DFT results

MgSiO₆H₆ (P2₁) | DFT-r2SCAN | ΔH_f -1.75 eV atom⁻¹
Ni₄KSe₂ (Cmmm) | r2SCAN+rVV10 | ΔH_f -0.41 eV atom⁻¹
Ga₄Co₂K (I4/mmm) | DFT-r2SCAN | ΔH_f -0.01 eV atom⁻¹
Hf₂B₂C (R3̄m) | DFT-PBE | ΔH_f -0.94 eV atom⁻¹
RhMn₂Ge₂ (Pmma) | DFT-r2SCAN | ΔH_f -0.30 eV atom⁻¹
N₂S₃Cl₂ (P2₁) | r2SCAN+D4 | ΔH_f 0.18 eV atom⁻¹
TmTl₃Te₆ (Cm) | r2SCAN+rVV10 | ΔH_f -0.54 eV atom⁻¹
TiCu₄S₄ (I4̄2m) | DFT-r2SCAN | ΔH_f -0.73 eV atom⁻¹